When the AlGaAs2 (010) surface (Cm, monoclinic) (thickness t = 8.0 Å) is calculated with GGA-PBEsol, the average nearest-neighbour interatomic distance is 2.445 Å, the film thickness (nucleus to nucleus) is 6.567 Å and the closest atom–atom distance is 2.431 Å. When the InN (110) surface (F-43m, cubic) (thickness t = 5.3 Å) is calculated with r2SCAN meta-GGA, the average nearest-neighbour interatomic distance is 2.092 Å, the film thickness (nucleus to nucleus) is 3.627 Å and the closest atom–atom distance is 2.063 Å. When the Ga2AsCl (010) surface (Pmn21, orthorhombic) (thickness t = 8.4 Å) is calculated with GGA-PBEsol (remark: doubtful: the cell's symmetry or starting geometry may have kept it from a lower structure), the average nearest-neighbour interatomic distance is 2.475 Å, the film thickness (nucleus to nucleus) is 8.289 Å and the closest atom–atom distance is 2.421 Å. When a two-dimensional structure of WCu2S2Se2 (Fmm2, orthorhombic) (2-layer-thick film) is calculated with PBE+D3(BJ), the average nearest-neighbour interatomic distance is 2.298 Å, the vertical distance between the top and bottom atoms is 7.862 Å and the average layer spacing d_avg is 5.123 Å. We ran r2SCAN meta-GGA on the rutile TiO2 (110) surface (thickness t = 16.2 Å) and found that its average nearest-neighbour interatomic distance is 1.891 Å, its film thickness (nucleus to nucleus) is 15.55 Å and its closest atom–atom distance is 1.806 Å. When the AlLiSi (001) surface (P4/nmm, tetragonal) (thickness t = 6.6 Å) is calculated with GGA-PBEsol, the average nearest-neighbour interatomic distance is 2.670 Å, the film thickness (nucleus to nucleus) is 4.464 Å and the closest atom–atom distance is 2.567 Å. We ran GGA-PBE on the Al3PAs2 (11-20) surface (P3m1, trigonal) (thickness t = 4.0 Å) and found that its average nearest-neighbour interatomic distance is 2.364 Å, its film thickness (nucleus to nucleus) is 2.550 Å and its closest atom–atom distance is 2.303 Å. We ran GGA-PBEsol on the rock-salt YN (001) surface (Fm-3m, cubic) (thickness t = 4.9 Å) and found that its average nearest-neighbour interatomic distance is 2.247 Å, its film thickness (nucleus to nucleus) is 2.316 Å and its closest atom–atom distance is 2.247 Å. When the (101) surface of Co2B (I4/mcm) (6.4 Å film) is calculated with GGA-PBEsol, the average nearest-neighbour interatomic distance is 2.031 Å, the film thickness (nucleus to nucleus) is 5.150 Å and the closest atom–atom distance is 1.988 Å. We ran GGA-PBE on the CuPt-type GaInP2 (11-20) surface (thickness t = 6.1 Å) and found that its average nearest-neighbour interatomic distance is 2.412 Å, its film thickness (nucleus to nucleus) is 4.660 Å and its closest atom–atom distance is 2.344 Å. We ran GGA-PBE on the Zr2CN (10-10) surface (P-3m1, trigonal) (thickness t = 5.6 Å) and found that its average nearest-neighbour interatomic distance is 2.225 Å, its film thickness (nucleus to nucleus) is 4.172 Å and its closest atom–atom distance is 2.197 Å. When the anticotunnite Na2S (001) surface (thickness t = 8.3 Å) is calculated with GGA-PBEsol, the average nearest-neighbour interatomic distance is 2.683 Å, the film thickness (nucleus to nucleus) is 6.663 Å and the closest atom–atom distance is 2.642 Å. When the NbGaO4 (110) surface (C2/m, monoclinic) (thickness t = 3.6 Å) is calculated with GGA-PBEsol, the average nearest-neighbour interatomic distance is 1.870 Å, the film thickness (nucleus to nucleus) is 2.967 Å and the closest atom–atom distance is 1.787 Å. We ran GGA-PBEsol on the Ti2CN (110) surface (P4/mmm, tetragonal) (thickness t = 8.5 Å) and found that its average nearest-neighbour interatomic distance is 2.059 Å, its film thickness (nucleus to nucleus) is 6.495 Å and its closest atom–atom distance is 1.973 Å. When the (100) surface of Fe2AlB2 (Cmmm) (7.2 Å film) is calculated with GGA-PBEsol, the average nearest-neighbour interatomic distance is 1.981 Å, the film thickness (nucleus to nucleus) is 5.858 Å and the closest atom–atom distance is 1.757 Å. We ran GGA-PBEsol on the (100) surface of CoCu (C2/m) (16.2 Å film) and found that its average nearest-neighbour interatomic distance is 2.399 Å, its film thickness (nucleus to nucleus) is 14.31 Å and its closest atom–atom distance is 2.341 Å.